DFT results

Q: What does r2SCAN molecular dynamics give for the recoil ejection of H2O from the surface of hydroxylated monoclinic HfO2(-111), with 2.3 terminal OH, 2.3 bridging OH and 2.3 H2O per nm² (entire H2O fragment knocked perpendicularly away from the surface, initially held by 1 O–Hf bond with its O atom 0.25 Å lower than the highest atom, lateral cell area 1.31 nm², 0 K) (remark: not checked against measurements; may be off, as the trajectory didn't conserve energy well)?
A: The outward E_kin of H2O after escape (estimate for 1.59 eV recoil) is 0.06 eV.